Computed values

Compound & Symmetry & System & Theory & Remark & Result \\
\hline
AlYO$_{2}$S & P4mm, tetragonal & - & DFT-LDA & doubtful & harmonic mean of the directional hole effective masses 0.757 m0 \\
Ba$_{6}$S$_{5}$Te & C2/m, monoclinic & +4.5% shear strain between [001] and [010] & HSE06 hybrid DFT & - & theoretical E$_{gap}$ 2.76 eV \\
Sn3Ge5 & P-43m & - & DFT (PBEsol) & - & near-Fermi-level density of states (DOS, window half-width ≈ 0.4 eV) 0.082 states/eV per atom; maximum zone-centre vibrational frequency of the computational cell 241.9 cm^-1; mixing enthalpy (reference states: Ge and Sn, both in space group Fd$\bar{3}$m) 41.25 meV/atom \\
PdAuSrSi$_{2}$ & I$\bar{4}$m2, tetragonal & - & HSE12s+SOC & - & theoretical E$_{gap}$ 0.00 eV \\
Sn$_{2}$CuAuPd$_{4}$ & Amm2, orthorhombic & - & r2SCAN meta-GGA & - & formation energy per atom -0.34 eV/atom \\
Hg$_{3}$As$_{2}$BrCl & P1, triclinic & - & r2SCAN+D3(BJ) & - & conduction-band effective mass 0.31 m0 \\
LaYGaAl & F-43m & - & HSE12 & without LO-TO splitting & top zone-centre optical mode 241 cm^-1 \\
MoHf$_{2}$Zr & P4/mmm, tetragonal & - & PET-OMat-S (machine-learned potential) & - & arithmetic mean of the Voigt and Reuss shear moduli 15.49 GPa; Hill Young's modulus E$_{H}$ 44.16 GPa; elastic tensor component C$_{11}$ 168.4 GPa; elastic tensor component C$_{12}$ 78.20 GPa; elastic tensor component C$_{13}$ 73.89 GPa; elastic tensor component C$_{33}$ 120.1 GPa \\